First-principles data

* gas-phase reaction SnMe3(NEt2) → SnMe3 + NEt2: PBE0-D3(BJ) (remark: not checked against measurements) bond dissociation enthalpy at 298 K 248.1 kJ/mol, reaction entropy ΔS<sub>r</sub> (298 K, 1 bar) 187 J/(mol K)
* gas-phase reaction LaCp3(SMe2) → LaCp3 + Me2S: ωB97M-V//PBE0-D3(BJ) (remark: not checked against measurements) bond dissociation enthalpy at 298 K 70.9 kJ/mol, reaction Gibbs energy, Δ<sub>r</sub>G, at T = 298 K and p = 1 bar 24 kJ/mol, reaction Gibbs energy, Δ<sub>r</sub>G, at T = 500 K and p = 1 bar -10 kJ/mol, reaction Gibbs energy, Δ<sub>r</sub>G, at T = 700 K and p = 1 bar -43 kJ/mol
* gas-phase reaction HfCp2(NMe2)2 → HfCp2(NMe2) + NMe2: PBE0-D3(BJ) (remark: not checked against measurements) bond dissociation enthalpy at 298 K 293.0 kJ/mol, reaction entropy ΔS<sub>r</sub> (298 K, 1 bar) 201 J/(mol K)
* gas-phase reaction SiF3(dmae) → SiF3 + dmae, dmae: 2-dimethylaminoethoxo: PBE0-D3(BJ) (remark: not checked against measurements) bond dissociation enthalpy at 298 K 507.1 kJ/mol, reaction entropy ΔS<sub>r</sub> (298 K, 1 bar) 217 J/(mol K)